At the r²SCAN level, Ca3LaP2N [Immm] shows a formation energy of -1.35 eV per atom. At the r²SCAN level, HgTl [Pm-3m, #221] shows a nearest neighbours (Hg–Tl) of 3.32 Å. According to r2SCAN+rVV10, C14H34N4O4 [P-1, #2] has a calculated band gap of 6.01 eV. According to r2SCAN+U, Cs2NpO2Br4 [C2/m, #12] (remark: One compound that might be among its lowest competing phases, Cs7Np3O6Br12 (structure by analogy, space group I-43d, with 56 atoms in its primitive cell), went uncalculated, so the energy above the hull may be too low) has an energy above hull of 28 meV/atom.